[r²SCAN ΔSCF on r²SCAN+rVV10 geometries] bare Cu2O(111), surface Cu atom (bonded to 2 O, and to Cl of the adsorbate; 0.5 Å below the adsorbate-free surface's top heavy atom) beside reacted Si2Cl6 (split into Cl4Si2 (on Cu and O) and 2 × Cl (on Cu)), coverage 0.81 per nm² (remark: its lab check passed, but had no case like this; another termination may be more stable; the surface is metastable, as it has a lower form; other products may be lower; less sure for a transition metal in a compound): initial-state contribution to the Cu 2p3/2 core-level shift relative to the substrate peak = -0.57 eV